{"compound": "WVN", "space_group": "P3m1", "method": "DFT (LDA)", "density of states within about 0.2 eV of the Fermi level [states/eV per atom]": 0.705, "mean Fermi velocity [10⁵ m/s]": 5.087}
{"compound": "intermetallic TaAu", "space_group": "Cmme", "system": "pressurized to 5 GPa", "method": "DFT-PBEsol", "density of states within about 0.2 eV of the Fermi level [states/eV per atom]": 0.688, "mean Fermi velocity [10⁵ m/s]": 4.904}